DFT results

According to r²SCAN+SOC, W incorporated on the vanadium sublattice (site 1 of 2) in Ca1 Sb4 V3 [Fmmm] (1 of 12 replaced) has a density of states within about 0.4 eV of the Fermi energy of 0.758 states/eV per atom.